Crystal & System & Theory & Remark & ΔE of reaction with adsorbates at infinite separation [eV] \\
\hline
the reaction NH3* → NH2* + H* on Ru(0001) precovered with 1.9 chd per nm² & 1.59 nm² cell, chd: 1,3-cyclohexadiene & RPBE//rev-vdW-DF2 & not checked against measurements & -0.24 \\
surface reaction CCHCHCHCCC* + O* ⟶ CCCHCHCCC* + OH* on the Mo(110) slab & - & rev-vdW-DF2 & not checked against measurements & 0.60 \\